Calculated properties

| formula | symmetry | system | method | remark | formation energy E_f [eV] |
|---|---|---|---|---|---|
| NaLiBe₂As₂ | P-3m1, #164 | neutral interstitial beryllium, 54-atom cell, from the pure elements | r2SCAN+D3(BJ) | - | 3.20 |
| Cs3CuF6 | P-1 | neutral F vacancy (site 3 of 3), 30-atom cell, from the pure elements | DFT-r2SCAN | - | 2.39 |
| LiBa₄Ta₃O₁₂ | Im-3m, #229 | neutral vacant barium site, 40-atom cell, from the pure elements | DFT-r2SCAN | - | 9.68 |
| ZrNiAuAl | P-6m2, #187 | neutral vacant gold site, 32-atom cell, from the pure elements | DFT-HSE06 | doubtful: it includes the strain energy of another functional's geometry | 2.23 |
| CuAl₅ | P-3m1, #164 | neutral oxygen interstitial, 24-atom cell, Cu-rich | MACE-MPA-0 (machine-learned potential) | - | -3.92 |
| CaPd₆Cu₆ | C2/m, #12 | neutral vacant copper site (site 2 of 2), 26-atom cell, from the pure elements | r2SCAN+SOC | doubtful: it includes the strain energy of another functional's geometry | 1.26 |
| BaCaPt₂Ga₂ | P-3m1, #164 | neutral calcium-on-gallium antisite, 24-atom cell, from the pure elements | DFT-PBEsol | - | 0.93 |
| TaNb₃VN₅ | Amm2, #38 | neutral vacant nitrogen site (site 1 of 5), 50-atom cell, from the pure elements | PET-OMat-S (machine-learned potential) | - | 3.23 |
| NbMo₁₅ | Pm-3m, #221 | neutral vacant molybdenum site (site 4 of 4), 32-atom cell, Nb-rich | BEEF-vdW | doubtful: it includes the strain energy of another functional's geometry | 2.89 |
| SrCo₂GeN | Cmcm, #63 | neutral cobalt-on-germanium antisite, 30-atom cell, from the pure elements | WC | doubtful: it includes the strain energy of another functional's geometry | 2.61 |
| LaSeCl | Pnma | neutral La vacancy, 24-atom cell, from the pure elements | DFT-r2SCAN | - | 9.05 |
| Y4ZnSe3 | I4/mmm | neutral Se vacancy (site 1 of 2), 32-atom cell, from the pure elements | DFT-PBEsol | - | 4.32 |
| Sc2CoSnO6 | R3 | neutral Sc-on-Co antisite, 40-atom cell, from the pure elements | DFT-PBEsol | - | -6.55 |
| BaCaGa₂Si₂ | P6₃/mmc, #194 | neutral silicon-on-gallium antisite, 36-atom cell, from the pure elements | PET-OMat-S (machine-learned potential) | - | 0.37 |
| HfV₃C₄ | R-3m, #166 | neutral hafnium-on-vanadium antisite (site 2 of 2), 32-atom cell, from the pure elements | MS-PBEl | doubtful: it includes the strain energy of another functional's geometry | -0.50 |
| Ba₂SrPbSe₄ | P2/m, #10 | neutral lead-on-selenium antisite (next to 3 Ba, 2 Pb and 1 Sr), 32-atom cell, from the pure elements | DFT-PBEsol | - | 4.17 |